Computed values

## trigonal Hf2TaS4Se2 (P-3m1)
rVV10 results
density of states within about 0.4 eV of the Fermi level: 0.311 states/eV per atom
shear modulus (Hill average): 25.91 GPa
Young's modulus (Hill average): 64.03 GPa
elastic constant C11: 131.8 GPa
elastic constant C12: 27.64 GPa
elastic constant C13: 11.75 GPa

## monoclinic Ta3Nb5N12 (Pm)
HISS results
remark: doubtful: the cells may differ in a second way, such as a distortion that only some of them made, so their differences needn't come from the stated change
density of states within about 0.4 eV of the Fermi level: 0.128 states/eV per atom

## WP4 (C2/c), As substituting for P (next to 2 P and 2 W), 1 in 24
mBEEF results
density of states within about 0.4 eV of the Fermi level: 0.121 states/eV per atom

## tetragonal Nb3Si2 (P4/mbm)
AM05 results
density of states within about 0.4 eV of the Fermi level: 0.602 states/eV per atom

## monoclinic TaMo3Ge4Si4 (Pm), neutral vacancy on the Si sublattice (next to 2 Ge, 2 Mo, 2 Si and 2 Ta), 24-atom supercell
hybrid DFT (HSE06) results
density of states within about 0.4 eV of the Fermi level: 0.285 states/eV per atom

## cubic Ca6YSe8 (Fm-3m), neutral vacancy on the Se sublattice (6-fold site), 30-atom supercell
MS1 results
density of states within about 0.4 eV of the Fermi level: 0.004 states/eV per atom

## fluorite-type AuIn2
PBEsol+D3(BJ) results
density of states within about 0.4 eV of the Fermi level: 0.324 states/eV per atom

## hexagonal IrAl3 (P63/mmc), substitutional Li impurity at the Ir site, 12.5% Li doping
hybrid DFT (HSE06) results
density of states within about 0.4 eV of the Fermi level: 0.201 states/eV per atom

## monoclinic WP2 (C2/m)
TM results
density of states within about 0.4 eV of the Fermi level: 0.321 states/eV per atom

## tetragonal Ba2RhBiN (P4/mmm)
SOGGA results
density of states within about 0.4 eV of the Fermi level: 0.461 states/eV per atom

## monoclinic PdNb2Se6 (C2/m)
rev-vdW-DF2 results
density of states within about 0.4 eV of the Fermi level: 0.237 states/eV per atom

## triclinic Mo2NiAl9 (P1), neutral antisite Al on the Mo sublattice (next to 9 Al and 3 Ni), 36-atom supercell
DFT (r2SCAN) results
density of states within about 0.4 eV of the Fermi level: 0.318 states/eV per atom

## trigonal Hf5S3Se5Te2 (P3m1), neutral antisite Se on the S sublattice (site 3 of 3), 45-atom supercell
rev-vdW-DF2 results
density of states within about 0.4 eV of the Fermi level: 0.223 states/eV per atom

## Mg2TiSn (P4/mmm), neutral Ti-on-Mg antisite, 32-atom cell
DFT (PBEsol) results
density of states within about 0.4 eV of the Fermi level: 0.714 states/eV per atom

## CoNiCuSi (F-43m), neutral Ni-on-Co antisite, 32-atom cell
DFT (PBEsol) results
density of states within about 0.4 eV of the Fermi level: 0.613 states/eV per atom
spin polarisation near the Fermi level: -0.81 %
net spin moment of the cell: 1.358 μB
largest spin moment on one atom: 0.183 μB

## hexagonal ZrTa4C3 (P63/mmc), substitutional Hf impurity at the Zr site, 25% Hf doping
DFT (PBEsol) results
density of states within about 0.4 eV of the Fermi level: 0.506 states/eV per atom

## tetragonal Ti3Ta2NbRu6 (I4mm)
DFT (PBEsol) results
density of states within about 0.4 eV of the Fermi level: 1.105 states/eV per atom

## Sc4Rh2AuCu (R-3m), Co substituting for Cu, 1 in 4
DFT (r2SCAN) results
density of states within about 0.4 eV of the Fermi level: 0.579 states/eV per atom

## monoclinic Sr3Au4Al2 (C2/m)
hybrid DFT (HSE06) results
density of states within about 0.4 eV of the Fermi level: 0.455 states/eV per atom

## tetragonal Hf7TiC8 (P4/mmm), neutral vacancy on the Hf sublattice (site 4 of 4), 32-atom supercell
hybrid DFT (HSE06) results
density of states within about 0.4 eV of the Fermi level: 0.175 states/eV per atom

## Nb2NiSi2 (Immm)
DFT (LDA) results
density of states within about 0.4 eV of the Fermi level: 0.356 states/eV per atom

## orthorhombic SrAl4Ga2 (Pmm2)
hybrid DFT (HSE06) results
density of states within about 0.4 eV of the Fermi level: 0.234 states/eV per atom

## trigonal Ba3ScNb2O9 (P-3m1), neutral vacancy on the Nb sublattice, 30-atom supercell
DFT (PBEsol) results
density of states within about 0.4 eV of the Fermi level: 0.681 states/eV per atom

## Zr4CN3 (P-1), neutral C-on-N antisite (site 3 of 3), 32-atom cell
BEEF-vdW results
density of states within about 0.4 eV of the Fermi level: 0.284 states/eV per atom